First-principles data

When LaAlAs$_{2}$O$_{6}$ in R-3 is calculated with PBEsol, the m$_{h}$* (harmonic average over directions) is 1.927 m_0. When SnBi$_{4}$S$_{7}$ in Cm (ε_[100] = -4.5%, uniaxial) is calculated with r2SCAN, the m$_{h}$* (harmonic average over directions) is 0.342 m_0, the elastic strain energy is 6.025 meV atom⁻¹ and the uniaxial stress (tension positive) is -1.593 GPa. We ran TPSS on CsBaHgBi in F-43m (on the lattice of RbBaHgBi) and found that its m$_{h}$* (harmonic average over directions) is 0.320 m_0. When Al$_{6}$Se$_{5}$S in P3m1 (at 2 gigapascals) is calculated with TASK, the m$_{h}$* (harmonic average over directions) is 0.527 m_0. When Cs$_{3}$RbOCl$_{2}$ in Immm is calculated with PBEsol (remark: doubtful), the m$_{h}$* (harmonic average over directions) is 0.878 m_0. When NaCdAsO$_{4}$ in I-4 (lattice fixed to that of NaZnAsO$_{4}$) is calculated with LDA, the m$_{h}$* (harmonic average over directions) is 2.295 m_0. We ran vdW-DF2 on BiBr$_{3}$ in P2$_{1}$/c (ε_[010] = +1%, uniaxial) (remark: doubtful) and found that its m$_{h}$* (harmonic average over directions) is 2.389 m_0. We ran WC on Mg2CdHgTe4 in I-4 (+3% biaxial strain in the (001) plane, other dimensions held) and found that its m$_{h}$* (harmonic average over directions) is 0.245 m_0.